formula  space group  functional  result
CsRb2Bi2Cl9  No. 164  r²SCAN+rVV10  nearest neighbours (Bi–Cl) 2.58 Å; nearest neighbours (Rb–Cl) 3.60 Å; nearest neighbours (Cs–Cl) 3.74 Å
ScPdAu4  C2/m  r2SCAN  nearest neighbours (Au–Au) 2.82 Å; nearest neighbours (Sc–Pd) 2.82 Å